r2SCAN meta-GGA gives Sr2Ir2Ga (C2/c, #15) an interband imaginary permittivity ε″ at 0.5 eV of 27, an interband imaginary permittivity ε″ at 0.75 eV of 24, an interband imaginary permittivity ε″ at 1 eV of 21, an interband imaginary permittivity ε″ at 1.25 eV of 17, an interband imaginary permittivity ε″ at 1.5 eV of 17 and an interband imaginary permittivity ε″ at 2 eV of 15.
r²SCAN+rVV10 predicts that SrTi3Bi4 (Fmmm, #69) has an interband imaginary permittivity ε″ at 0.5 eV of 11, an interband imaginary permittivity ε″ at 0.75 eV of 14, an interband imaginary permittivity ε″ at 1 eV of 28, an interband imaginary permittivity ε″ at 1.25 eV of 34, an interband imaginary permittivity ε″ at 1.5 eV of 30 and an interband imaginary permittivity ε″ at 2 eV of 18.